Simulation summary

| Formula | Case | Functional | Remark | Result |
|---|---|---|---|---|
| H-Si(110) surface with each top Si atom singly terminated | etch step (*Si)(*SiH)2SiF + H2O(g) → (*SiH)2SiF(OH) + *SiH (H2O breaking the Si-Si back bond), 1.25 nm² surface cell | HSE06-D3(BJ)//r2SCAN+rVV10 with a ωB97M-V cluster correction | r2SCAN+rVV10 missed its lab check on barriers; a higher saddle may lie on the way | activation barrier (from the adsorbed state) 1.29 eV; transition-state energy (relative to the separated reactants) 1.09 eV; reverse barrier 1.70 eV |
| amorphous SiO2 with 4.1 OH per nm² | reaction O-H* + SiH3(NiPr2) → O-SiH3* + HNiPr2 (first ligand exchange), 1.45 nm² cell | HSE06-D3(BJ)//r2SCAN+rVV10 | r2SCAN+rVV10 missed its lab check on barriers; one patch of a glass that a learned potential made; the reference surface relaxed to a lower form | activation barrier (from the adsorbed state) 0.20 eV; transition-state energy (relative to the separated reactants) -0.94 eV; reverse barrier (from the adsorbed products) 0.34 eV; overall barrier (largest rise from any state to a later one, desorption included) 0.59 eV |